{"formula": "surface reaction MoO(OH)Cl2* + H* → MoOCl2* + H2O* on an Mo/Si-terminated tetragonal MoSi2(110) slab", "xc": "r2SCAN+rVV10//rev-vdW-DF2", "remark": "the same calculation in rev-vdW-DF2 missed its lab check; the saddle is only one stage's, and another may be higher; DFT didn't follow the whole path", "reaction barrier referenced to the separately adsorbed reactants [eV]": 1.42}